DFT results

When tetragonal magnesium cadmium zinc telluride (MgCd2ZnTe4) (P-42m, no. 111) is calculated with r²SCAN, the hole mass (harmonic mean over directions) is 0.292 m_e.
We ran r²SCAN on tetragonal intermetallic Pt2Cu2Al (I4/mmm, no. 139) and found that its density of states within about 0.2 eV of the Fermi level is 0.204 states/eV per atom, its shear modulus (Hill average) is 66.35 GPa, its Young's modulus (Hill average) is 178.9 GPa, its elastic constant C11 is 312.6 GPa, its elastic constant C12 is 123.8 GPa and its elastic constant C13 is 180.6 GPa.
We ran HSE on rhombohedral In3GaAsBi3 (R3m, no. 160) and found that its computed band gap is 0.00 eV.
We ran r²SCAN on tetragonal indium aluminum phosphide (In2Al5P7) (I-4m2, no. 119) (in the unit cell of In2Al5As7) and found that its mean distance to the nearest neighbour is 2.489 Å and its mean distance from the P site to its 4 nearest neighbours is 2.512 Å.
We ran HSE on Cd5SnS4Te2 (P3m1) and found that its computed smallest direct gap is 0.932 eV.
When tetragonal gallium selenide (Ga2Se5) (I4/m, no. 87) is calculated with SCAN0, the computed band gap is 3.13 eV.
We ran r²SCAN on tetragonal zirconium ruthenium nickel silicide (ZrRuNiSi2) (I-4m2, no. 119) and found that its phonon-limited resistivity at 300 K is 20.4 μΩ cm.
We ran r2SCAN+SOC on tetragonal CdZnGe2Bi4 (I-4, no. 82) and found that its formation energy is 0.15 eV/atom.